Calculated properties

[r²SCAN+rVV10] bare Ru(0001), surface Ru atom (bonded to 9 Ru, and to 2 C and Ru of the adsorbate; level with the adsorbate-free surface's top heavy atom) beside reacted tricarbonyl(1,3-cyclohexadiene)ruthenium (split into C8H8O2Ru (on Ru) and CO (on Ru)), coverage 0.99 per nm² (remark: other products may be lower): shortest Ru-Ru bond distance = 2.58 Å, longest Ru–Ru bond length = 2.82 Å, shortest Ru–C bond length to the adsorbate = 2.18 Å, d_max(Ru–C) to the adsorbate = 2.33 Å, d(Ru–Ru) to the adsorbate = 2.55 Å